transition-state theory on rev-vdW-DF2//r2SCAN+rVV10 predicts that the reaction MoCl5 → MoCl4* + Cl* at a full inhibitor layer of acetylacetone (enol) (bound by Hacac + OH* → C5H7O2* + H2O; 3.3 per nm²), less one molecule per cell, on a-HfO₂ with an OH site density of 6.7 sites/nm² (1.19 nm² supercell, gas pressure 10 Pa) (remark: not checked against measurements; from a constrained structure, not a true saddle; one patch of a glass that a learned potential made; the inhibitors move aside, over an unknown barrier; the top may be a constrained point on the way into the layer; with estimated vibrations) has an Arrhenius activation energy of the reaction from the adsorbed state at 400 °C of 0.40 eV, a log k (base 10, k in s⁻¹) for the surface reaction from the adsorbed state at 400 °C of 9.0 and a log10 of the gross forward rate per site in s⁻¹ at 400 °C, not corrected for the reverse reaction of 0.8. optB88-vdW//r2SCAN+rVV10 gives an inhibitor layer of 3-hexyne (bound by hexyne → C6H10*) on disordered RuO₂ layer on Ru(0001), with 3.8 OH per nm² (a model of ruthenium's native oxide) (1.57 nm² periodic slab model) (remark: r2SCAN+rVV10 missed its lab check on layers' densities and losses; its electronic state is in doubt; one more molecule would fit; one patch of a glass that a learned potential made) a reaction energy per additional molecule on increasing the coverage from 0 to 0.6 nm⁻² of -3.19 eV. rev-vdW-DF2//r2SCAN+rVV10 predicts that HfCl4 adsorbed on a full inhibitor layer of bis(dimethylamino)dimethylsilane (bound by SiMe2(NMe2)2 + H* → SiC4H12N* + C2H7N; 2.0 per nm²), less one molecule per cell, on a-MoO₃ with 4.1 OH/nm² (Mo native oxide model) (1.46 nm² periodic slab model) (remark: not checked against measurements; one patch of a glass that a learned potential made) has a molecular ΔE_ads (negative for binding) of -1.00 eV. rev-vdW-DF2//r2SCAN+rVV10 gives the reaction [C6H6N]* + HfCl4 → Cl* + [C6H6N]HfCl3* at a full inhibitor layer of aniline (bound by aniline → C6H6N* + ½ H2; 3.7 per nm²) on clean Cu(110) (1.08 nm² periodic slab model) (remark: not checked against measurements) a ΔE_rxn (separated reactants → adsorbed products) of -0.39 eV. optB88-vdW//r2SCAN+rVV10 predicts that the reaction [C2H5O]* + Hf(NMe2)4 → NMe2* + [C2H5O]Hf(NMe2)3 (Hf(NMe2)4 = tetrakis(dimethylamido)hafnium) at a full inhibitor layer of ethanol (bound by EtOH + OH* → C2H5O* + H2O; 5.7 per nm²) on wurtzite CoO(0001) with 5.7 bridging OH per nm² (a model of cobalt's native oxide) (1.40 nm² cell) (remark: not checked against measurements; other bonds change too; this method nearly closes the oxide's gap) has a ΔE_rxn (separated reactants → adsorbed products) of -0.71 eV and a reaction energy between isolated reactants and isolated products of 0.09 eV. optB88-vdW//r2SCAN+rVV10 predicts that the reaction Co(CO)2* + H2 → CoH(CO)2* + H* (with that H on an atom that held the fragment) on methylated amorphous SiO2 (a model of SiOCH), with 2.8 Si-CH3 and 1.4 OH per nm², carrying the product of O-H* + CoCp(CO)2 → O-Co(CO)2* + CpH (1.45 nm² cell) (remark: not checked against measurements; one patch of a glass that a learned potential made; the slab may have a lower form) has a reaction barrier from the adsorbed state of 0.52 eV. transition-state theory on optB88-vdW//r2SCAN+rVV10 gives the reaction C2F3O2* + H2 → CF3COOH + H* at a full inhibitor layer of CF3COOH (bound by CF3COOH → C2O2F3* + ½ H2; 5.6 per nm²) on clean TiN(100) surface (1.78 nm² supercell, gas pressure 10 Pa) (remark: r2SCAN+rVV10 missed its lab check on layers' densities and losses; a higher saddle may lie on the way; the loss may only thin the layer) a lg(r_net / s⁻¹) per site, competing pathways excluded, T = 150 °C of -26.5, a lg(r_net / s⁻¹) per site, competing pathways excluded, T = 250 °C of -19.7, a lg(r_net / s⁻¹) per site, competing pathways excluded, T = 350 °C of -15.2 and a lg(r_net / s⁻¹) per site, competing pathways excluded, T = 450 °C of -11.9. transition-state theory on r2SCAN+rVV10 gives the reaction Hf(NMe2)4 → C8H23HfN4* + H* (by C-H scission; Hf(NMe2)4 = tetrakis(dimethylamido)hafnium) at a full inhibitor layer of aniline (bound by aniline → C6H6N* + ½ H2; 3.3 per nm²) on clean Ru(10-10) (0.92 nm² supercell, gas pressure 10 Pa) (remark: not checked against measurements; an unconfirmed saddle; crowded by its periodic images; r2SCAN+rVV10's magnetism here may be an artefact; the inhibitors move aside, over an unknown barrier; with estimated vibrations) a log10 of the attempt frequency for reaction from the adsorbed state in s⁻¹ at 250 °C of 8.4 and a log k (base 10, k in s⁻¹) for the surface reaction from the adsorbed state at 250 °C of -7.9. transition-state theory on optB88-vdW//r2SCAN+rVV10 gives the reaction CH3O3S* → CH3O2S* + O* at a full inhibitor layer of methanesulfonic acid (bound by MeSO3H → CH3SO3* + ½ H2; 6.1 per nm²) on clean W(110) (1.48 nm² periodic slab model) (remark: r2SCAN+rVV10 missed its lab check on layers' densities and losses; the products may lie far above their lowest places; with estimated vibrations) a common logarithm of the rate coefficient for the reverse process (per second) at 250 °C of -7.4. transition-state theory on HSE06-D3(BJ)//r2SCAN+rVV10 predicts that the reaction Si-H* + Ru(dmbd)(CO)3 → Si-Ru(CO)3(dmbd·H)* (Ru(dmbd)(CO)3 = tricarbonyl(2,3-dimethylbutadiene)ruthenium) on Si(110), with one H on each top Si atom (1.25 nm² cell, gas at 10 Pa) (remark: r2SCAN+rVV10 missed its lab check on sticking probabilities; with estimated vibrations) has a log k (base 10, k in s⁻¹) for the surface reaction from the adsorbed state at 250 °C of 0.8. transition-state theory on r2SCAN+rVV10 gives tetrakis(dimethylamido)hafnium adsorbed on hexagonal La₂O₃(0001) surface with a hydroxyl density of 10.0 OH/nm² (1.20 nm² periodic slab model) (remark: not checked against measurements; includes a rearrangement of the surface; the slab has a lower form; the surface has many forms, and lower ones may exist) an activation energy of non-dissociative desorption at 250 °C (Arrhenius) of 1.94 eV, a log10(A_des / s⁻¹) for molecular desorption at 250 °C of 24.8, a log10 k_des (k_des in s⁻¹) for desorption of the intact molecule at 150 °C of 1.8, a log10 k_des (k_des in s⁻¹) for desorption of the intact molecule at 250 °C of 6.2, a log10 k_des (k_des in s⁻¹) for desorption of the intact molecule at 350 °C of 9.2 and a log10 k_des (k_des in s⁻¹) for desorption of the intact molecule at 450 °C of 11.3. r2SCAN+rVV10 gives HfCl4 adsorbed on a full inhibitor layer of aniline (bound by aniline → C6H6N* + H*; 3.6 per nm²) on bare CoSi₂(111) with the surface stacking sequence Si/Co/Si (1.10 nm² periodic slab model) a closest Cl···H contact, Cl of the molecule to H of an inhibitor of 2.59 Å, a closest Hf···C contact, Hf of the molecule to C of an inhibitor of 2.68 Å, a z-position of the precursor Hf relative to the top heavy atom of the undisturbed layer of 0.8 Å and a net molecular charge in the adsorbed state (Bader partitioning) of -0.10 e. r2SCAN+rVV10 predicts that the reaction N-H* + HfCl4 → N-HfCl3* + HCl at a full inhibitor layer of (3-aminopropyl)triethoxysilane (bound by APTES → SiC9H22NO3* + H*; 1.7 per nm²) on amorphous Si3N4 with 4.3 NH2 and 4.3 NH per nm² (1.16 nm² cell) (remark: one patch of a glass that a learned potential made; the reference layer relaxed to a lower form; the slab has a lower form) has a Hf–N distance between the reacting atoms in the transition state of 2.06 Å, a smaller reactive N-H separation at the transition state of 2.56 Å, a TS N···H distance, longer reacting contact of 5.03 Å, a Hf–Cl distance between the reacting atoms in the transition state of 3.95 Å and a H–Cl distance between the reacting atoms in the transition state of 1.29 Å. HSE06-D3(BJ)//r2SCAN+rVV10 predicts that MoOCl4 adsorbed on Ge(100)-(2×1), with one H on each dimer atom (1.28 nm² cell) (remark: not checked against measurements; an electron probably moves on adsorption; its electronic state is in doubt) has a molecular ΔE_ads (negative for binding) of -1.19 eV. transition-state theory on optB88-vdW//r2SCAN+rVV10 gives the reaction MoO2Cl2 → MoO2Cl* + Cl* at a full inhibitor layer of phenylphosphonic acid (bound by PhPO3H2 → PC6H6O3* + ½ H2; 2.0 per nm²) on bare Mo(110) (1.54 nm² cell, gas at 10 Pa) (remark: not checked against measurements; an unconfirmed saddle; other bonds change too; with estimated vibrations) an Arrhenius activation energy of the reaction from the adsorbed state at 400 °C of 1.15 eV, a log k (base 10, k in s⁻¹) for the surface reaction from the adsorbed state at 400 °C of 4.6, a common logarithm of the rate coefficient for the reverse process (per second) at 400 °C of 10.1 and a log10 of the gross forward rate per site in s⁻¹ at 400 °C, not corrected for the reverse reaction of 4.0. transition-state theory on r2SCAN+rVV10 predicts that the reaction Mo(C6H6)2 → Mo(C6H6)* + C6H6 on a-TiO₂ with an OH site density of 4.1 sites/nm² (1.46 nm² supercell, gas pressure 10 Pa) (remark: this method missed its lab check on sticking probabilities; a lower path may exist; a spin crossing wasn't calculated; a structure isn't fully relaxed; an electron probably moves on adsorption; one patch of a glass that a learned potential made; the adsorbed molecule is an ion; the saddle covers only part of the step; the saddle may be that of another motion) has a lg(r_net / s⁻¹) per site, competing pathways excluded, T = 150 °C of 0.5, a lg(r_net / s⁻¹) per site, competing pathways excluded, T = 250 °C of 1.8, a lg(r_net / s⁻¹) per site, competing pathways excluded, T = 350 °C of 1.6 and a lg(r_net / s⁻¹) per site, competing pathways excluded, T = 450 °C of 1.5.